Computed values

Calculations on the Pt-Au-Zn compound Pt4AuZn10 in C2/m with HSE06 yield a density of states within about 0.4 eV of the Fermi energy of 0.265 states/eV per atom.
Calculations on a 2D slab of HfZr2S3Te3 in P1 (2-layer) with rVV10 yield a density of states within about 0.2 eV of the Fermi energy of 0.139 states/eV per atom.
Calculations on a neutral Sb interstitial in SbTeI in C2/m (36-atom cell, from the pure elements) with vdW-DF3-opt1 (remark: doubtful: it includes the strain energy of another functional's geometry) yield an E_f of 1.69 eV.
Calculations on the (10-11) surface of ilmenite-type MgGeO3 in R-3 (12.3 Å film) with rigid-ion Morse (force field) yield a specific surface energy of 1.93 J/m2.
Calculations on WTiMo2Se8 in Imm2 with rVV10 yield a density of states within about 0.4 eV of the Fermi energy of 0.366 states/eV per atom.
With r2SCAN, we obtain for Cu3O2F2 in P2_1/c a cell volume per atom of 11.4 Å³ per atom.
With LDA+SOC, we obtain for the Sc-Ni-Ga compound ScNi4Ga in F-43m a density of states within about 0.4 eV of the Fermi energy of 0.758 states/eV per atom.
Calculations on a (110)-oriented surface of Mg-Sc-Ni compound Mg3ScNi4 in P4/mmm (10.9 Å thick) with r2SCAN+rVV10 yield a specific surface energy of 1.56 J/m2.
Calculations on a (001)-oriented surface of Hf-Ti-Ni compound Hf2TiNi2 in Immm (8.4 Å thick) with r2SCAN yield a theoretical bandgap of 0.00 eV.
Calculations on substitutional Cd on the Ga site in potassium lithium gallium arsenide K2LiGaAs2 in Cmce (substituted fraction x = 1/4) with r2SCAN+rVV10 yield a substitution energy of 0.96 eV.
Calculations on a neutral N monovacancy (site 2 of 3) in Ta2Nb3C2N3 in P3m1 (40 atoms per supercell) with r2SCAN-L yield a density of states within about 0.4 eV of the Fermi energy of 0.438 states/eV per atom.
Calculations on a (11-20) slab of ZnSnSbBi (≈9-Å-thick layer with the outermost Bi substituted by P, indices in the ordered crystal's lattice basis) with BEEF-vdW yield a theoretical smallest direct gap of 0.442 eV.
Calculations on a (010)-oriented surface of Zr-Ir-Cu compound Zr6IrCu5 in Cmmm (13.6 Å thick) with r2SCAN yield a theoretical bandgap of 0.00 eV.
With PBEsol, we obtain for substitutional Au on the Zn site (5-fold site) in Ba-Mg-Zn-Ga compound Ba2MgZn3Ga4 in C222 (substituted fraction x = 1/9) a density of states within about 0.4 eV of the Fermi energy of 0.531 states/eV per atom.
With HLE17, we obtain for the platinum tin molybdenum sulfide PtSnMoS6 in P312 a theoretical bandgap of 0.29 eV.
With PBEsol, we obtain for substitutional C on the B site in CaYB2O6 in R-3 (substituted fraction x = 1/8) a substitution energy of 0.54 eV.